Formula & Space group & Case & Functional & Electronic band gap used (HSE06 hybrid functional, spin-orbit effects included) [eV] \\
\hline
Al2Au3CuGa2Te8 & P-4 & temperature: 900, bands: hse06, carriers: holes, doping: 19 & r2SCAN's bands fitted to HSE06's (with spin-orbit coupling) & 0.76 \\
HNa3Te & Pnma & - & r2SCAN's bands fitted to HSE06's (with spin-orbit coupling) & 3.10 \\
AgB2CuSe4 & I-4 & temperature: 900, bands: hse06, carriers: electrons, doping: 19 & r2SCAN's bands fitted to HSE06's (with spin-orbit coupling) & 2.58 \\
Sb2SrZn2 & Pnma & temperature: 300, bands: hse06, carriers: electrons, doping: 19 & r2SCAN's bands fitted to HSE06's (with spin-orbit coupling) & 0.48 \\
AuCu3O2 & I4_132 & temperature: 600, bands: hse06, carriers: electrons, doping: 19 & r2SCAN's bands fitted to HSE06's (with spin-orbit coupling) & 1.54 \\
CdZnSb2 & P21/c & - & r2SCAN's bands fitted to HSE06's (with spin-orbit coupling) & 0.44 \\
In4SnTe4 & I-4 & temperature: 600, bands: hse06, carriers: electrons, doping: 19 & r2SCAN's bands fitted to HSE06's (with spin-orbit coupling) & 1.00 \\
SrNiO3 (strontium nickelate) & C2/m & temperature: 600, bands: hse06, carriers: electrons, doping: 19 & r2SCAN's bands fitted to HSE06's (with spin-orbit coupling) & 2.03 \\